According to r2SCAN, an O atom (bonded to 4 Zn; 3.12 Å from the defect) at interstitial H (charge +1; as a hydroxyl; nearest metals Zn at 2.3 Å, Zn at 2.3 Å, Ga at 2.4 Å, Zn at 2.5 Å and Ga at 3.0 Å) in gallium zinc oxide (amorphous, 1 Ga per 1 Zn) (remark: such values missed their lab check; a learned potential made the glass) has a ¹⁷O quadrupolar coupling constant C_Q of -1.18 MHz and an EFG tensor asymmetry of 0.11. At the r2SCAN level, an O atom (neighbours Ga at 1.87 Å (which has 4 O), Ga at 1.90 Å (5 O), Ga at 1.92 Å (4 O); 2.57 Å from the defect) at interstitial H (charge -1; as H on metal; nearest metals Ga at 1.7 Å, Zn at 1.7 Å, Ga at 3.0 Å, Ga at 3.1 Å and Ga at 3.2 Å) in gallium zinc oxide (amorphous, 5 Ga per 1 Zn) (remark: such values missed their lab check; a learned potential made the glass; usually not the lowest form at this charge; includes a lasting rearrangement of the glass) shows a ¹⁷O quadrupolar coupling constant C_Q of 3.99 MHz and an EFG tensor asymmetry of 0.56. According to LAK on r2SCAN geometries, an O atom (bonded to 1 Ga and 2 Zn; 2.75 Å from the defect) at an O vacancy (charge +2; the missing O was bonded to 4 Zn; nearest metals Zn at 2.3 Å, Zn at 2.4 Å, Zn at 2.6 Å, Zn at 3.3 Å and Zn at 3.4 Å) in gallium zinc oxide (amorphous, 1 Ga per 5 Zn) (remark: such values missed their lab check; a learned potential made the glass) has a ¹⁷O quadrupolar coupling constant C_Q of 3.69 MHz. At the r2SCAN level, an O atom (bonded to 1 In, 1 Ga and 1 Zn at 1.84 to 2.20 Å) in In-Ga-Zn oxide (amorphous, 2:3:1 metal atomic ratio) (quenched sample no. 6, free of defects) (remark: such values missed their lab check; a learned potential made the glass) shows a ¹⁷O quadrupolar coupling constant C_Q of 4.23 MHz and an EFG tensor asymmetry of 0.72. At the r2SCAN level, an O atom (bonded to 3 Ga at 1.80 to 2.03 Å) in amorphous Ga2O3 (a-Ga2O3) (quenched sample no. 8, free of defects) (remark: such values missed their lab check; a learned potential made the glass) shows a ¹⁷O quadrupolar coupling constant C_Q of 4.98 MHz and an EFG tensor asymmetry of 0.52. According to HSE06 on r2SCAN geometries, an O atom (bonded to 2 In and 1 Ga; 3.89 Å from the defect) at an O vacancy holding one H (charge -1; as H on metal; the missing O was bonded to 2 In and 2 Ga; nearest metals In at 1.9 Å, Ga at 2.1 Å, In at 2.2 Å, Ga at 2.3 Å and Ga at 3.4 Å) in indium gallium oxide (amorphous, 2 In per 1 Ga) (remark: such values missed their lab check; a learned potential made the glass; it may ionize in a larger cell; metals trap two of the electrons, and in HSE06 such forms are almost never as stable as charge +1; includes a lasting rearrangement of the glass) has a ¹⁷O quadrupolar coupling constant C_Q of -3.84 MHz. According to HSE06 on r2SCAN geometries, an O atom (bonded to 2 Ga and 1 Zn at 1.83 to 1.94 Å) (the lower in coupling of 2 such) in amorphous Ga-Zn oxide (Ga:Zn = 2:1) (defect-free, quenched sample 4) (remark: such values missed their lab check; a learned potential made the glass) has a ¹⁷O quadrupolar coupling constant C_Q of 5.06 MHz. According to LAK on r2SCAN geometries, an O atom (bonded to 1 In and 2 Ga; 3.75 Å from the defect) at an O vacancy with one H 3.5 Å away (charge -1; as H on metal; the missing O was bonded to 3 In and 1 Ga; the metals nearest to the vacant site are In at 1.6 Å, In at 1.8 Å, In at 2.2 Å, Zn at 3.5 Å and Ga at 3.6 Å) in amorphous InGaZnO4 (remark: such values missed their lab check; a learned potential made the glass; metals trap two of the electrons, and in HSE06 such forms are almost never as stable as charge +1) has a ¹⁷O quadrupolar coupling constant C_Q of 5.18 MHz. At the HSE06 on r2SCAN geometries level, an O atom (bonded to 2 In and 1 Zn at 1.92 to 2.22 Å) in In-Ga-Zn oxide (amorphous, 3:1:1 metal atomic ratio) (quenched sample no. 5, free of defects) (remark: such values missed their lab check; a learned potential made the glass) shows a ¹⁷O quadrupolar coupling constant C_Q of 5.73 MHz. At the r2SCAN level, an O atom (bonded to 2 In and 2 Zn; 2.66 Å from the defect) at an O vacancy (charge +2; the missing O was bonded to 1 In and 3 Zn; nearest metals Zn at 1.9 Å, Zn at 2.1 Å, In at 2.5 Å, Zn at 2.6 Å and Zn at 3.1 Å) in amorphous In-Ga-Zn oxide (In:Ga:Zn = 2:1:3) (remark: such values missed their lab check; a learned potential made the glass) shows a ¹⁷O quadrupolar coupling constant C_Q of -2.03 MHz and an EFG tensor asymmetry of 0.69. According to HSE06 on r2SCAN geometries, an O atom (bonded to 3 In and 1 Ga; 3.51 Å from the defect) at an O vacancy with one H 3.2 Å away (charge -1; as H on metal; the missing O was bonded to 3 In and 1 Ga; the metals nearest to the vacant site are Ga at 1.7 Å, In at 1.8 Å, In at 2.5 Å, Ga at 3.6 Å and Ga at 3.7 Å) in indium gallium oxide (amorphous, 1 In per 1 Ga) (remark: such values missed their lab check; a learned potential made the glass; metals trap two of the electrons, and in HSE06 such forms are almost never as stable as charge +1; the sign means little, as η is near 1) has a ¹⁷O quadrupolar coupling constant C_Q of 1.70 MHz. According to HSE06 on r2SCAN geometries, an O atom (bonded to 3 Ga; 3.95 Å from the defect) at interstitial H (charge -1; as a hydroxyl; nearest metals In at 2.5 Å, Ga at 2.6 Å, Ga at 2.6 Å, In at 3.0 Å and Ga at 3.2 Å) in indium gallium oxide (amorphous, 1 In per 5 Ga) (remark: such values missed their lab check; a learned potential made the glass; metals trap two of the electrons, and in HSE06 such forms are almost never as stable as charge +1) has a ¹⁷O quadrupolar coupling constant C_Q of 5.12 MHz. At the r2SCAN level, an O atom (bonded to 3 In and 1 Zn; 3.94 Å from the defect) at interstitial H (charge -1; as a hydroxyl; nearest metals In at 2.5 Å, In at 2.5 Å, In at 2.7 Å, Zn at 2.8 Å and In at 2.9 Å) in indium zinc oxide (amorphous, 1 In per 1 Zn) (remark: such values missed their lab check; a learned potential made the glass; it may ionize in a larger cell; metals trap two of the electrons, and in HSE06 such forms are almost never as stable as charge +1) shows a ¹⁷O quadrupolar coupling constant C_Q of -1.99 MHz and an EFG tensor asymmetry of 0.70. According to LAK on r2SCAN geometries, an O atom (bonded to 1 In and 2 Ga; 3.63 Å from the defect) at interstitial H (charge +1; as a hydroxyl; nearest metals Ga at 2.4 Å, Ga at 2.5 Å, In at 3.0 Å, Ga at 3.2 Å and Ga at 3.3 Å) in indium gallium oxide (amorphous, 1 In per 2 Ga) (remark: such values missed their lab check; a learned potential made the glass; includes a lasting rearrangement of the glass) has a ¹⁷O quadrupolar coupling constant C_Q of 3.61 MHz. According to HSE06 on r2SCAN geometries, an O atom (neighbours Zn at 1.99 Å (which has 4 O), In at 2.14 Å (6 O), In at 2.21 Å (5 O), In at 2.44 Å (6 O); 2.55 Å from the defect) at an O vacancy holding one H (charge -1; as H on metal; the missing O was bonded to 1 In and 2 Zn; nearest metals Zn at 1.6 Å, Zn at 1.8 Å, In at 1.8 Å, In at 2.8 Å and Zn at 2.8 Å) in In-Ga-Zn oxide (amorphous, 1:1:4 metal atomic ratio) (remark: such values missed their lab check; a learned potential made the glass; metals trap two of the electrons, and in HSE06 such forms are almost never as stable as charge +1) has a ¹⁷O quadrupolar coupling constant C_Q of 1.58 MHz and an EFG tensor asymmetry of 0.41. At the HSE06 on r2SCAN geometries level, an O atom (bonded to 1 Ga and 2 Zn; 3.22 Å from the defect) at interstitial H (charge -1; as H on metal; nearest metals Zn at 1.6 Å, Ga at 2.9 Å, Zn at 3.0 Å, Zn at 3.2 Å and Ga at 3.4 Å) in amorphous Ga-Zn oxide (Ga:Zn = 1:2) (remark: such values missed their lab check; a learned potential made the glass; usually not the lowest form at this charge) shows a ¹⁷O quadrupolar coupling constant C_Q of 4.15 MHz.